DFT results

At the PET-OMat-S (machine-learned potential) level, L12 TiPt₃(111) surface (Pm3̄m, #221) (d_slab = 4.5 Å) shows a surface formation energy of 1.5 J m-2. At the PBE+D3(BJ) level, the (11-20) surface of Ca2Cl3Br (P-6m2) (4.7 Å film) (remark: doubtful: it includes the strain energy of another functional's geometry) shows a surface formation energy of 0.2 J m-2. At the revPBE level, zinc zirconate(112̄0) surface (R3c, #161) (d_slab = 5.3 Å) (remark: doubtful: it includes the strain energy of another functional's geometry) shows a surface formation energy of 1.1 J m-2. According to SevenNet-l3i5 (machine-learned potential), Co₂GeSi(001) surface (P2₁, #4) (d_slab = 17.9 Å) has a surface formation energy of 1.6 J m-2. At the LDA level, ScH₂Cl(112̄0) surface (P6/mmm, #191) (d_slab = 3.6 Å) shows a surface formation energy of 0.6 J m-2. According to PBEsol, CdZnO₂(010) surface (Pmn2₁, #31) (d_slab = 6.1 Å) has a surface formation energy of 2.1 J m-2. At the PET-MAD-S 1.6 (machine-learned potential) level, WMoC(001) surface (P2₁/c, #14) (d_slab = 9.1 Å) shows a surface formation energy of 3.3 J m-2. At the r2SCAN level, the (10-10) surface of Ni2P (P-62m) (5.0 Å film) (remark: doubtful: it includes the strain energy of another functional's geometry) shows a surface formation energy of 1.5 J m-2. At the r2SCAN+rVV10 level, FeB-type hafnium monosilicide(100) surface (d_slab = 3.4 Å) (remark: doubtful: it includes the strain energy of another functional's geometry) shows a surface formation energy of 2.8 J m-2. At the PBEsol level, the (11-20) surface of L11 NiCu (R-3m) (7.4 Å film) shows a surface formation energy of 2.4 J m-2. According to PBEsol, PdNiGeSi(010) surface (P2₁/m, #11) (d_slab = 5.2 Å) has a surface formation energy of 1.6 J m-2. At the PBEsol level, Sn₂GeSeTe₂(112̄0) surface (P3m1, #156) (d_slab = 8.7 Å) (remark: doubtful: it includes the strain energy of another functional's geometry) shows a surface formation energy of 0.4 J m-2. At the LDA level, K₄ZnP₂(112̄0) surface (R3̄m, #166) (d_slab = 8.5 Å) (remark: doubtful: it includes the strain energy of another functional's geometry) shows a surface formation energy of 0.4 J m-2. At the LDA level, CaFe₂PAs(100) surface (I4mm, #107) (d_slab = 5.9 Å) (remark: doubtful: it includes the strain energy of another functional's geometry) shows a surface formation energy of 2.0 J m-2. According to r2SCAN, α-PbO2-type stannic oxide(100) surface (d_slab = 9.5 Å) has a surface formation energy of 1.9 J m-2. At the r2SCAN level, Y₃Au₂(100) surface (P4/mbm, #127) (d_slab = 4.0 Å) (remark: doubtful: it includes the strain energy of another functional's geometry) shows a surface formation energy of 1.3 J m-2. At the PET-MAD-S 1.6 (machine-learned potential) level, VCoSi(100) surface (Pnma, #62) (d_slab = 6.0 Å) shows a surface formation energy of 3.4 J m-2. At the PET-OMAD-S (machine-learned potential) level, sodium(001) surface (Pm3̄n, #223) (d_slab = 14.1 Å) shows a surface formation energy of 0.2 J m-2. Experimentally, Na (bcc, Im-3m) has a mean surface energy of 0.273 J/m² (polycrystal, ultrasonic measurement). At the PBEsol level, W₂CoB₂(100) surface (Immm, #71) (d_slab = 4.7 Å) shows a surface formation energy of 4.5 J m-2. At the PBE level, CoAgCu₂(110) surface (P4/mmm, #123) (d_slab = 5.7 Å) shows a surface formation energy of 1.3 J m-2. At the PET-OMat-S (machine-learned potential) level, HfNbN₂(112̄0) surface (P3̄m1, #164) (d_slab = 6.0 Å) shows a surface formation energy of 2.0 J m-2. According to PBE, HfTiSi₂(010) surface (P2₁/m, #11) (d_slab = 3.7 Å) (remark: doubtful: it includes the strain energy of another functional's geometry) has a surface formation energy of 2.0 J m-2. At the PBE level, NiCu₆(001) surface (C2/m, #12) (d_slab = 7.6 Å) shows a surface formation energy of 1.6 J m-2. At the WC level, InBP₂(112̄0) surface (P3m1, #156) (d_slab = 5.5 Å) (remark: doubtful: it includes the strain energy of another functional's geometry) shows a surface formation energy of 0.3 J m-2.